DFT results

C on O's site with added H near the interface of amorphous SiO<sub>2</sub> on amorphous InGaZnO<sub>4</sub> (model 2), depth in a-InGaZnO<sub>4</sub> = 3.4 Å, relative to interface 2 by HSE (remark: one site in one model; includes a wider rearrangement of the stack; an unsure charge correction; its depth differs with its charge; the passivant doesn't stay bonded at the defect; not checked against measurements) → energy released on binding a free H atom, with the Fermi level at the valence-band maximum of amorphous InGaZnO<sub>4</sub> 5.30 eV, binding energy of H relative to a free H atom (positive if bound), Fermi level at midgap of amorphous InGaZnO<sub>4</sub> 3.99 eV